Computed values

When an O atom (bonded to 2 In and 2 Zn; 3.94 Å from the defect) at interstitial H (charge +1; as a hydroxyl; nearest metals Zn at 2.2 Å, Ga at 2.4 Å, In at 2.5 Å, In at 2.8 Å and In at 2.9 Å) in a-InGaZnO (In:Ga:Zn = 5:1:3) is calculated with LAK on r2SCAN geometries (remark: such values missed their lab check; a learned potential made the glass), the quadrupole coupling C_Q of ¹⁷O is 2.87 MHz.
When XeF$_2$ on θ = 0.5 ML O (threefold hollows, 2×1) on W(110) (coverage 0.88 per nm², reacted: split into Xe (unbound) and 2 × F (on W), 2 Xe-F bonds opened) is calculated with rev-vdW-DF2, the shortest bond from adsorbate F to surface W is 2.12 Å.
When an N atom (bonded to 2 C and Sn; one of 2 alike) of intact adsorbed Sn(NMe2)4 on Ir(111)-(2×2)-O (θ = 1/4, fcc sites) (areal coverage of 0.98 per square nanometer) is calculated with PBEsol ΔSCF on r2SCAN+rVV10 geometries (remark: not checked against measurements; partly dissociated, with a bond stretched by over 18%), the core-level N 1s binding-energy shift (relative to N bonded to 2 C and Sn in gaseous Sn(NMe2)4, after adding the adsorbate-free surface's work function) is -0.30 eV.
We ran DD-RSH-CAM on Sn$_{\mathrm{B}}$ in hexagonal BN (remark: this method missed its lab check on levels) and found that its emission width at 300 K (electron capture at charge +1) is 0.88 eV.
We ran ωB97M-V/SMD//B3LYP-D4 on Si–H bond cleavage by H2O in the Si(GeH$_3$)$_2$(OH)–H cluster model of SiGe in aqueous solution (associative mechanism, in pure water, 3 extra water molecules treated explicitly) (remark: this method missed its lab check; in ωB97M-V/SMD it lies below a neighboring minimum, so is no barrier from that side) and found that its Gibbs energy of the first transition state relative to the separated reactants (Si-O forms and 2 H transfers, 25 °C) is 83.4 kJ/mol.
When tetragonal ZrO$_2$ in P42/nmc with La at 3.12% and Al at 3.12% of the cation sites and O vacancies at 1.56% of the O sites for charge neutrality (zero stress, one Zr$_{30}$LaAlO$_{63}$ special quasirandom structure (SQS)) is calculated with r2SCAN+rVV10, the volume per cation site is 33.75 Å³.
We ran r2SCAN+rVV10 on a short-circuited Al(111)/wurtzite Al$_{0.67}$Sc$_{0.33}$N(0001)/Al(111) capacitor (monodomain layer 16 cation planes thick, lower-fraction cation ordered into zigzag chains, abrupt junctions, fcc Al strained to be commensurate with the layer, plane index rising toward the interface P points to) (remark: not checked against measurements; an electrode reconstructed) and found that its out-of-plane polar cation-anion offset in cation plane 1 is 0.49 Å, its out-of-plane polar cation-anion offset in cation plane 2 is 0.51 Å, its out-of-plane polar cation-anion offset in cation plane 3 is 0.51 Å, its out-of-plane polar cation-anion offset in cation plane 4 is 0.51 Å, its out-of-plane polar cation-anion offset in cation plane 5 is 0.51 Å and its out-of-plane polar cation-anion offset in cation plane 6 is 0.51 Å.
We ran CCSD(T)//ωB97X-D3(BJ) on the gas-phase dissociation WF3(NH2) → WF3 + NH2 (remark: not checked against measurements; a ground state's spin is unsure) and found that its bond dissociation energy at 0 K is 3.81 eV.
We ran transition-state theory on rev-vdW-DF2//r2SCAN+rVV10 on the reaction Ru(tmm)(CO)3 → Ru(tmm)(CO)2* + CO (Ru(tmm)(CO)3 = tricarbonyl(trimethylenemethane)ruthenium) at a full inhibitor layer of acetylacetone (enol) (bound by Hacac + OH* → C5H7O2* + H2O; 3.6 per nm²) on OH-terminated amorphous Al$_2$O$_3$ (7.2 OH nm⁻²) (supercell area 1.11 nm², p$_{gas}$ = 10 Pa) (remark: not checked against measurements; a higher saddle may lie on the way; a surface atom is drawn up, over an unknown barrier; an unconfirmed saddle; one patch of a glass that a learned potential made; the slab has a lower form; with estimated vibrations) and found that its log10 of the net rate per site in s⁻¹, ignoring competing reactions (150 °C) is -28.1, its log10 of the net rate per site in s⁻¹, ignoring competing reactions (250 °C) is -22.8 and its log10 of the net rate per site in s⁻¹, ignoring competing reactions (350 °C) is -19.2.
We ran r2SCAN-D4//ωB97X-D3(BJ) on dissociative electron attachment to gas-phase Ru(CO)$_2$(PH$_3$) producing Ru(CO)(PH$_3$)⁻ and CO (remark: not checked against measurements) and found that its thermochemical threshold energy at 0 K is 1.05 eV.
When vacancy-assisted diffusion of substitutional phosphorus on silicon sites in 4H-SiC [#186] (path: the lowest for long-range travel within one plane, charge -2) is calculated with hybrid DFT (HSE06) (remark: a rival form or path lies close; the supercell may bias an open shell's anisotropy; not checked against measurements), the lowest principal value of the saddle's elastic dipole less the ground state's orientation average (positive if it expands the crystal) is -15.7 eV, the middle principal value of the saddle's elastic dipole less the ground state's orientation average (positive if it expands the crystal) is -3.3 eV and the highest principal value of the saddle's elastic dipole less the ground state's orientation average (positive if it expands the crystal) is 9.7 eV.
When the I-loss channel forming TiO⁻ in DEA to gaseous TiOI is calculated with ωB97M-V//ωB97X-D3(BJ) (remark: not checked against measurements), the thermochemical threshold energy at 0 K is 2.07 eV.
We ran r2SCAN+rVV10 on Y-doped wurtzite GaN with Y on 33.3% of cation sites ((0001) thin film under +3% biaxial strain, one quasirandom Ga$_{32}$Y$_{16}$N$_{48}$ supercell) (remark: this method missed its lab check) and found that its optical permittivity perpendicular to c is 6.19 and its optical permittivity along c is 6.13.
When the reaction O-H* + Hf(NMe2)4 → O-Hf(NMe2)3* + HNMe2 (Hf(NMe2)4 = tetrakis(dimethylamido)hafnium) at a full inhibitor layer of trimethoxy(propyl)silane (bound by Si(nPr)(OMe)3 + H* → SiC5H13O2* + CH4O; 2.5 per nm²), less one molecule per cell, on amorphous HfO2 with 6.7 OH per nm² (1.19 nm² cell, gas at 10 Pa) is calculated with transition-state theory on rev-vdW-DF2//r2SCAN+rVV10 (remark: not checked against measurements; from a constrained structure, not a true saddle; one patch of a glass that a learned potential made; the top may be a constrained point on the way into the layer; with estimated vibrations), the Arrhenius activation energy of the reaction from the adsorbed state (250 °C) is 0.88 eV, the log10 of the rate constant of the reaction from the adsorbed state in s⁻¹ (250 °C) is -1.0, the log10 of the reverse rate constant in s⁻¹ (250 °C) is 7.2 and the log10 of the reaction probability per collision (250 °C) is -13.6.
When the O-site F dopant in low-density a-InGaZnO$_4$ (5.53 g/cc) (O site with Ga–O = 1.83 Å, Zn–O = 1.98, 2.49 Å and In–O = 2.16 Å before defect formation) is calculated with HISS (remark: a learned potential made the glass; not checked against measurements; one site in one model; in a larger cell the conduction band may take its electrons), the transition level below conduction band (+1/-1) is -0.55 eV.
We ran transition-state theory on optB88-vdW//r2SCAN+rVV10 on the reaction thiophene → C4H4S* (with its ring open) on clean (111) facet of Cu (supercell area 0.88 nm², p$_{gas}$ = 10 Pa) (remark: r2SCAN+rVV10 missed its lab check on sticking probabilities) and found that its Arrhenius activation energy of the reaction from the adsorbed state (250 °C) is 0.91 eV, its log10 of the rate constant of the reaction from the adsorbed state in s⁻¹ (250 °C) is 2.9, its log10 of the reverse rate constant in s⁻¹ (250 °C) is 7.8 and its log10 of the forward rate per site in s⁻¹, ignoring the reverse reaction (250 °C) is -3.3.
We ran HSE06 on r2SCAN+rVV10 geometries on Be-doped wurtzite Al$_{0.67}$Sc$_{0.33}$N with 6.25% cation substitution and compensating N vacancies on 2.08% of N sites (stress-free, single Al$_{29}$Sc$_{16}$Be$_3$N$_{47}$ special quasirandom structure, lowest-barrier path found without constraints for polarization reversal in 48 formula units) (remark: not checked against measurements) and found that its switching barrier is 50.8 meV per formula unit.
When the band of the antisymmetric Si-N stretch of N bonded to two C and two Si (mixed with the skeletal bend at Si bonded to N and three O; motion of the slab's own bonds; one mode per cell) at the reacting site after the step Hf(NEtMe)4 → Hf(NEtMe)3* + NEtMe* on bare α-quartz SiO2(0001), closed by siloxane bridges (1.4 nm² cell) is calculated with r2SCAN+rVV10 (remark: not checked against measurements; the product may have lower forms; less sure, as it couples to atoms that were held), the infrared intensity (per cell, field normal to the surface) is 2.5 km/mol.
When a free pair of neutral bromine and barium atoms (lowest-energy state found, zero impact parameter, as a function of c.m. collision energy) is calculated with scalar-relativistic Hartree-Fock (remark: not checked against measurements), the distance of closest approach (at 1 eV) is 2.175 Å, the distance of closest approach (at 3 eV) is 2.081 Å, the distance of closest approach (at 10 eV) is 1.877 Å, the distance of closest approach (at 30 eV) is 1.602 Å, the distance of closest approach (at 100 eV) is 1.257 Å and the distance of closest approach (at 300 eV) is 0.956 Å.
We ran RPBE//rev-vdW-DF2 on the ε-TaN(10$\bar{1}$1) surface reaction Ta(CH$_3$)$_3$(NH$_2$)Cl$_2$(ad) + H(ad) → Ta(CH$_3$)$_2$(NH$_2$)Cl$_2$(ad) + CH$_4$(ad) (N termination) (remark: this method puts whole depositions too far uphill; a bond is so stretched that an adsorbate may be little more than its pieces; a pose with a barely broken bond is lower) and found that its reaction energy (each species adsorbed separately) is -2.08 eV.
When the gas-phase reaction Ni(acac)2 + NH3 → Ni(NH2)(acac) + Hacac (acac: acetylacetonato) is calculated with CCSD(T)//PBE0-D3(BJ) (remark: not checked against measurements; a ground state's spin is unsure), the reaction enthalpy at 298 K is 145.2 kJ/mol.
We ran harmonic transition-state theory on r2SCAN+rVV10//rev-vdW-DF2 on the reaction CH3CH* → CH2CH* + H* on Ni-terminated δ-Ni2Si(100) (axes b < a < c) (remark: the same calculation in rev-vdW-DF2 missed its lab check on barriers) and found that its log10 of the forward rate constant in s⁻¹ (200 °C) is 11.5, its log10 of the forward rate constant in s⁻¹ (300 °C) is 11.7, its log10 of the forward rate constant in s⁻¹ (400 °C) is 11.8 and its log10 of the backward rate constant in s⁻¹ (300 °C, per site at unit coverages) is 9.9.
When Ge$_{\mathrm{i}}$ in zinc-blende InP [#216] (in the most stable geometry along its diffusion pathway) is calculated with hybrid DFT (HSE06) (remark: the same calculation in r2SCAN missed its lab check), the isotropic principal value of the elastic dipole (positive if it expands the crystal) (charge +2, Fermi level at the valence band top) is 10.6 eV.
When the ligand transfer F* + AlCl(CH3)2 → CH3* + AlFCl(CH3), which hands CH3 to a top Y atom (originally bonded to 8 F) on YF$_3$ (010) (lateral cell area of 1.66 nm²) is calculated with transition-state theory on HSE06-D3(BJ)//r2SCAN+rVV10 (remark: r2SCAN+rVV10 missed its lab check on barriers; a higher saddle may lie on the way; a lower path may exist; the products lie above the transition state), the log10 of the rate of crossing the barrier in s⁻¹ (from the gas at 1 Torr, per free site, 350 °C) is -0.2, the log10 of the rate constant of crossing the barrier in s⁻¹ (from the adsorbed state, 150 °C) is -5.3, the log10 of the rate constant of crossing the barrier in s⁻¹ (from the adsorbed state, 250 °C) is -1.9 and the log10 of the rate constant of crossing the barrier in s⁻¹ (from the adsorbed state, 350 °C) is 0.3.